DFT results

Crystal; Case; Method; Remark; Result
low-density amorphous structure of InGaZnO4 at 5.24 grams per cubic centimetre; "O atom (bonded to 3 Ga; 2.58 Å from the defect) at an O vacancy (charge +2; the missing O was bonded to 1 In and 2 Ga; nearest metals Ga at 1.9 Å, Ga at 2.2 Å, In at 2.7 Å, Ga at 3.2 Å and Zn at 3.5 Å)"; LAK on r²SCAN geometries; "such values missed their lab check; a learned potential made the glass"; ¹⁷O QCC (C_Q) 6.40 MHz
amorphous multicomponent oxide with In, Ga and Zn cations in a mole ratio of 1:1:2; "O atom (bonded to 4 Zn; 2.52 Å from the defect) at an O vacancy (charge +2; the missing O was bonded to 1 In, 1 Ga and 2 Zn; nearest metals Zn at 1.7 Å, In at 2.3 Å, Ga at 2.5 Å, Zn at 3.1 Å and Zn at 3.3 Å)"; HSE06 on r²SCAN geometries; "such values missed their lab check; a learned potential made the glass; includes a lasting rearrangement of the glass"; ¹⁷O QCC (C_Q) -1.60 MHz
amorphous multicomponent oxide with In, Ga and Zn cations in a mole ratio of 3:1:2; O atom (bonded to 3 In and 1 Ga at 1.85 to 2.42 Å), pristine structure from quench run 1; r²SCAN with semicore states; "such values missed their lab check; a learned potential made the glass"; ¹⁷O QCC (C_Q) -3.96 MHz
amorphous In-Ga oxide (In:Ga = 1:2); "O atom (bonded to 2 In and 1 Ga; 3.13 Å from the defect) at interstitial H (charge +1; as a hydroxyl; nearest metals Ga at 2.3 Å, In at 2.5 Å, In at 2.5 Å, Ga at 2.7 Å and Ga at 2.9 Å)"; r²SCAN; "such values missed their lab check; a learned potential made the glass; the sign means little, as η is near 1"; "¹⁷O QCC (C_Q) 4.85 MHz; EFG asymmetry parameter η 0.93"
a-In-Zn-O (cation ratio In:Zn = 1:3); "O atom (bonded to 3 In and 2 Zn; to 2 In and 2 Zn without the defect; 2.93 Å from the defect) at an O vacancy (charge 0; the missing O was bonded to 1 In and 3 Zn; nearest metals Zn at 1.4 Å, Zn at 1.8 Å, In at 2.0 Å, Zn at 2.5 Å and Zn at 3.1 Å)"; LAK on r²SCAN geometries; "such values missed their lab check; a learned potential made the glass; the structure isn't a minimum in HSE06"; ¹⁷O QCC (C_Q) 1.95 MHz
Ga2O3 in the amorphous phase; "O atom (bonded to 4 Ga; to 3 Ga without the defect; 2.65 Å from the defect) at interstitial H (charge -1; as a hydroxyl; nearest metals Ga at 2.4 Å, Ga at 2.4 Å, Ga at 2.8 Å, Ga at 3.2 Å and Ga at 3.4 Å)"; r²SCAN; "such values missed their lab check; a learned potential made the glass; metals trap two of the electrons, and in HSE06 such forms are almost never as stable as charge +1; includes a lasting rearrangement of the glass"; "¹⁷O QCC (C_Q) 3.79 MHz; EFG asymmetry parameter η 0.44"
amorphous multicomponent oxide with In, Ga and Zn cations in a mole ratio of 1:1:4; "O atom (bonded to 1 In, 1 Ga and 1 Zn; 3.73 Å from the defect) at an O vacancy holding two H (charge +2; as one H on metal and a hydroxyl; the missing O was bonded to 1 Ga and 2 Zn; nearest metals Ga at 1.8 Å, Zn at 1.9 Å, Zn at 2.9 Å, Ga at 3.3 Å and Zn at 3.4 Å)"; r²SCAN; "such values missed their lab check; a learned potential made the glass"; "¹⁷O QCC (C_Q) 5.09 MHz; EFG asymmetry parameter η 0.39"
amorphous In-Ga-Zn oxide (In:Ga:Zn = 5:1:6); "O atom (bonded to 1 In, 1 Ga and 1 Zn; 3.11 Å from the defect) at an O vacancy (charge +2; the missing O was bonded to 1 In, 1 Ga and 2 Zn; nearest metals Zn at 2.0 Å, Ga at 2.1 Å, In at 2.3 Å, Zn at 2.8 Å and Zn at 3.0 Å)"; r²SCAN; "such values missed their lab check; a learned potential made the glass"; "¹⁷O QCC (C_Q) 5.25 MHz; EFG asymmetry parameter η 0.14"
amorphous In-Ga-Zn oxide (In:Ga:Zn = 1:2:1); "O atom (bonded to 1 In, 1 Ga and 2 Zn; 3.95 Å from the defect) at an O vacancy holding one H (charge -1; as H on metal; the missing O was bonded to 1 In, 1 Ga and 1 Zn; nearest metals Ga at 1.7 Å, In at 2.1 Å, Zn at 2.5 Å, Ga at 2.9 Å and Ga at 3.1 Å)"; r²SCAN; "such values missed their lab check; a learned potential made the glass; it may ionize in a larger cell; metals trap two of the electrons, and in HSE06 such forms are almost never as stable as charge +1"; "¹⁷O QCC (C_Q) -1.94 MHz; EFG asymmetry parameter η 0.58"
amorphous multicomponent oxide with In, Ga and Zn cations in a mole ratio of 4:2:3; "O atom (neighbours In at 2.10 Å (which has 5 O), In at 2.15 Å (5 O), In at 2.21 Å (5 O), In at 2.52 Å (6 O); 2.56 Å from the defect) at an O vacancy (charge 0; the missing O was bonded to 3 In; nearest metals In at 1.5 Å, In at 2.1 Å, In at 2.5 Å, Zn at 2.8 Å and Zn at 3.3 Å)"; r²SCAN; "such values missed their lab check; a learned potential made the glass"; "¹⁷O QCC (C_Q) -2.60 MHz; EFG asymmetry parameter η 0.85"
amorphous In-Ga-Zn oxide (In:Ga:Zn = 1:3:2); O atom (bonded to 1 Ga and 2 Zn at 1.80 to 1.94 Å) (the higher in coupling of 2 such), defect-free, quenched sample 4; LAK on r²SCAN geometries; "such values missed their lab check; a learned potential made the glass"; ¹⁷O QCC (C_Q) 5.14 MHz
a-In-Ga-O (cation ratio In:Ga = 1:1); "O atom (bonded to 2 In and 1 Ga; 3.09 Å from the defect) at an O vacancy holding one H (charge -1; as H on metal; the missing O was bonded to 3 In and 1 Ga; nearest metals In at 2.0 Å, Ga at 2.1 Å, In at 2.2 Å, In at 2.4 Å and Ga at 3.2 Å)"; r²SCAN; "such values missed their lab check; a learned potential made the glass; it may ionize in a larger cell; metals trap two of the electrons, and in HSE06 such forms are almost never as stable as charge +1"; "¹⁷O QCC (C_Q) 5.55 MHz; EFG asymmetry parameter η 0.29"
amorphous multicomponent oxide with In, Ga and Zn cations in a mole ratio of 2:1:1; "O atom (bonded to 1 In, 1 Ga and 2 Zn; 3.73 Å from the defect) at interstitial H (charge -1; as a hydroxyl; nearest metals Ga at 2.4 Å, In at 2.7 Å, In at 2.9 Å, Zn at 2.9 Å and In at 3.1 Å)"; LAK on r²SCAN geometries; "such values missed their lab check; a learned potential made the glass; the structure isn't a minimum in HSE06; it may ionize in a larger cell; metals trap two of the electrons, and in HSE06 such forms are almost never as stable as charge +1; includes a lasting rearrangement of the glass"; ¹⁷O QCC (C_Q) 2.70 MHz
amorphous multicomponent oxide with In, Ga and Zn cations in a mole ratio of 5:1:3; O atom (bonded to 3 In at 2.06 to 2.08 Å), pristine structure from quench run 3; r²SCAN with semicore states; "such values missed their lab check; a learned potential made the glass"; ¹⁷O QCC (C_Q) 4.72 MHz
amorphous multicomponent oxide with In, Ga and Zn cations in a mole ratio of 2:1:2; O atom (bonded to 1 In and 2 Ga at 1.88 to 2.31 Å), pristine structure from quench run 1; r²SCAN; "such values missed their lab check; a learned potential made the glass"; "¹⁷O QCC (C_Q) 5.20 MHz; EFG asymmetry parameter η 0.46"
amorphous Ga-Zn oxide (Ga:Zn = 1:5); O atom (bonded to 1 Ga and 3 Zn at 1.91 to 2.03 Å), defect-free, quenched sample 1; LAK on r²SCAN geometries; "such values missed their lab check; a learned potential made the glass"; ¹⁷O QCC (C_Q) -1.73 MHz